Simulation summary

Compound & Space group & experimental value & Theory & Remark & ΔE$_f$ [eV atom⁻¹] \\
\hline
Nb$_2$CIn MAX phase & - & - & PET-OMat-S (machine-learned potential) & - & -0.45 \\
ordered Hf$_{0.4}$Ti$_{0.6}$O$_2$ & R$\bar{3}$m & - & r2SCAN+rVV10 & doubtful: it includes the strain energy of another functional's geometry & -3.45 \\
γ-Ge$_3$N$_4$ & - & Ge3N4 (phase not stated): formation enthalpy = -65.3 kJ/mol (298 K) & PET-OMat-S (machine-learned potential) & - & 0.00 \\
HfGeO$_4$ & Pc & - & GGA-PBE & - & -2.56 \\
quartz-type GeO$_2$ & - & formation enthalpy = -1.92 eV/atom (β, trigonal) & GGA-PBEsol & - & -1.63 \\
SiAsCl & Ima2 & - & PBE+D2 & doubtful: it includes the strain energy of another functional's geometry & -0.09 \\
Zr$_2$W$_3$Hf$_3$C$_4$ & P3m1 & - & GGA-PBE & doubtful: it includes the strain energy of another functional's geometry & -0.24 \\
KLaRu2O6 & P4/mmm & - & GGA-PBE & - & -1.69 \\
Ag2CuSn & P-6m2 & - & r²SCAN & - & 0.21 \\
ordered Sn$_{0.125}$Si$_{0.875}$ & Cm & - & MACE-MPA-0 (machine-learned potential) & - & 0.07 \\
Cr$_3$CN$_2$ & Immm & - & SCAN & doubtful: it includes the strain energy of another functional's geometry & -0.36 \\
SrGeMoO$_6$ & P312 & - & GGA-PBE & - & -2.13 \\
SnPbO$_3$ & P4mm & - & GGA-PBE & - & -1.18 \\
rock-salt LiCl & - & formation enthalpy = -408.9 kJ/mol & SCAN & - & -2.10 \\
AlCoPt & P3m1 & - & r2SCAN+rVV10 & doubtful: it includes the strain energy of another functional's geometry & -0.29 \\
Pb2SeCTe5 & P3m1 & - & MACE-MPA-0 (machine-learned potential) & doubtful: it includes the strain energy of another functional's geometry & 0.38 \\